First-principles data

- trigonal BaZnMo2O8 (#164), (10-10) surface, terminated by O (out of MoO2), with MoO (out of MoO2) and 2 O beneath: r2SCAN outer atoms move out from slab middle (O) -0.18 Å